Calculated properties

* reduced-density amorphous InGaZnO4 (ρ = 4.75 g cm⁻³), O atom (bonded to 2 In and 1 Ga; 3.02 Å from the defect) at interstitial H (charge -1; as H on metal; nearest metals Zn at 1.7 Å, In at 2.1 Å, Zn at 2.9 Å, In at 2.9 Å and Ga at 3.3 Å): r2SCAN (remark: not checked against measurements; a learned potential made the glass; usually not the lowest form at this charge; without the cell's charged background, about 0.2 eV higher per unit of positive charge; with the core hole its sign may differ) initial-state O 1s binding energy relative to the average for oxygen in the defect-free film -0.13 eV, defect-induced initial-state shift in the O 1s binding energy of the same atom -0.06 eV